Computed values

Within r2SCAN+D3, SbOCl4 in P1, #1 is found to have a net spin moment of 0.00 μB per atom.
Within DFT (r2SCAN), K2SbAs3Te2 in P-1 is found to have a net spin moment of 0.00 μB per atom.
Within DFT (PBE), Ni5Ce in P6/mmm, #191 is found to have a net spin moment of 0.15 μB per atom.
NbVO5 in P4/n was studied in DFT (r2SCAN), where its net spin moment equals 0.00 μB per atom.
Within r2SCAN+rVV10, Fr2IBr5 in Cm is found to have a net spin moment of 0.00 μB per atom.
NbV4O5 in C2/m was studied in r2SCAN+U, where its net spin moment equals 0.00 μB per atom.
Cr2SbO6 in P-31c, #163 was studied in DFT (PBE), where its net spin moment equals 0.56 μB per atom.
Sc2(CN2)3 in C2/m was studied in DFT (PBE), where its net spin moment equals 0.00 μB per atom.
Within DFT (r2SCAN), Cr5Sr4O9 in Cmmm, #65 is found to have a net spin moment of 0.00 μB per atom.
Within r2SCAN+rVV10, AgCsCl4 in C2/c, #15 is found to have a net spin moment of 0.00 μB per atom.
Within r2SCAN+rVV10, TlNi2Ti4 in I4/mmm, #139 is found to have a net spin moment of 0.00 μB per atom.
Within DFT (r2SCAN), SnCuSc in R3m, #160 is found to have a net spin moment of 0.00 μB per atom.
Na2CdO2 in P212121 was studied in DFT (r2SCAN), where its net spin moment equals 0.00 μB per atom.
CoLi2O3 in P21/m, #11 was studied in r2SCAN+U, where its net spin moment equals 0.00 μB per atom.
Mn3LiS4 in I-42m, #121 was studied in DFT (r2SCAN), where its net spin moment equals 0.00 μB per atom.
trilithium antimonide in Pm-3n, #223 was studied in DFT (PBE), where its net spin moment equals 0.00 μB per atom.
Within r2SCAN+rVV10, ScKCs2Cl6 in R3, #146 is found to have a net spin moment of 0.00 μB per atom.
KBiFe2O5 in P4/mmm was studied in r2SCAN+U, where its net spin moment equals 0.00 μB per atom.
HgMgK2Cl6 in Fm-3m, #225 was studied in r2SCAN+rVV10, where its net spin moment equals 0.00 μB per atom.
ThBi2O4F2 in I4/mmm, #139 was studied in DFT (r2SCAN), where its net spin moment equals 0.00 μB per atom.
Within DFT (r2SCAN), CrPbO3 in Pm-3m, #221 is found to have a net spin moment of 0.40 μB per atom.
Sc4I3Cl3 in Cm was studied in r2SCAN+rVV10, where its net spin moment equals 0.00 μB per atom.
Within r2SCANh, Cu4B12S7 in F4132, #210 is found to have a net spin moment of 0.00 μB per atom.
Within hybrid DFT (HSE06), Ti2CaBaN4 in P4mm, #99 is found to have a net spin moment of 0.00 μB per atom.